Calculated properties

crystal & space group & method & net magnetic moment μ [μ_B/atom] \\
\hline
Ba₄CuFe₃O₁₂ & Im3̄m & r2SCAN+U & 0.51 \\